DFT results

PbBiAl2O5F (space group P42/m, No. 84) by HSE06 -> computed VBM–CBM gap 3.13 eV
Be2SeS (space group I-42d) by r2SCAN -> E_f -1.07 eV per atom